DFT results

When an O atom (bonded to 1 In, 1 Ga and 1 Zn; to 1 In, 1 Ga and 2 Zn without the defect; 2.69 Å from the defect) at interstitial H (charge +1; as a hydroxyl; nearest metals Ga at 2.4 Å, In at 2.7 Å, Zn at 2.9 Å, In at 2.9 Å and Zn at 3.2 Å) in a-InGaZnO4 (low density, 4.75 g/cc) is calculated with HSE06 on r2SCAN geometries (remark: such values missed their lab check; a learned potential made the glass), the C_Q(¹⁷O) is -3.90 MHz.